First-principles data

- MgZn3W4O16 [P2], Se substituting for O (site 8 of 8), 1 in 32: HSE06 calculated max. energy gap near E_F 2.676 eV, calculated HOMO-LUMO energy gap ΔE_HL 2.676 eV
- La2HfO5 [C2/c], neutral vacant oxygen site (site 3 of 3), 48-atom cell: r²SCAN+D3(BJ) (remark: doubtful: the cell isn't fully relaxed) calculated max. energy gap near E_F 2.918 eV, calculated HOMO-LUMO energy gap ΔE_HL 0.924 eV